Calculated properties

DFT (PBEsol) predicts that SrBiAs (space group No. 15) has an a-axis lattice constant of 4.506 Å, a cell parameter along the b axis of 18.05 Å and a c lattice constant of 4.325 Å.
PBEsol+DMFT gives niobium replacing indium (NbIn) in zinc-blende indium monoarsenide (25% Nb substitution) a maximum long-time d-shell magnetic moment in the paramagnetic phase of 1.397 μ_B and a highest instantaneous on-site magnetic moment of the d electrons of 2.096 μ_B.
DFT-LDA predicts that ZnSe (zinc monoselenide) (space group No. 136) has a theoretical lowest direct bandgap of 1.399 eV. In experiments on ZnSe (F-43m), the band gap is 2.7 eV (bulk).
MGGAC gives a neutral interstitial nitrogen atom (N_i) in AgSb3 (space group No. 166) (52 atoms/cell) an electronic DOS in a window of about ±0.4 eV centered on the Fermi energy of 0.450 states/eV per atom.
DFT (PBEsol) gives SrPtO3 (space group No. 148) a Debye temperature derived from elastic moduli of 297.9 K.
hybrid DFT (HSE06) gives Ba3AsClBr2 (space group P4/mmm) a volume of 40 Å³/atom.
hybrid DFT (HSE06) predicts that Ti5Si (space group No. 65) has an electronic DOS in a window of about ±0.4 eV centered on the Fermi energy of 0.726 states/eV per atom.
DFT (r2SCAN) predicts that Ti substituting for Sc (11-fold site) in Sc6RuP2 (space group P31m) (1 in 18) has an a-axis lattice constant of 7.191 Å, a c lattice constant of 3.840 Å, a ⟨dNN⟩ (dopant site, 11-fold coordination) of 3.003 Å and a per-atom volume change ΔV/V0 of -1.136 %.
PET-MAD-S 1.6 (machine-learned potential) predicts that CsPtF6 (space group No. 166) has a lowest zone-centre optic mode frequency (negative when imaginary) of -34.45 1/cm.
DFT (r2SCAN) gives the (100) facet of Cs2GeCl5Br (space group No. 107) (14.7 Å thick film) a theoretical electronic band gap of 2.3 eV.
hybrid DFT (HSE06) predicts that the (10-10) facet of Sr2Au3Al6 (space group No. 189) (20.6 Å thick film) has a theoretical electronic band gap of 0.0 eV.
MACE-MPA-0 (machine-learned potential) predicts that Zn substituting for Al in Ti2WAl (space group P4/mmm) (1 in 8) has a substitution energy E_sub of 0.5 eV.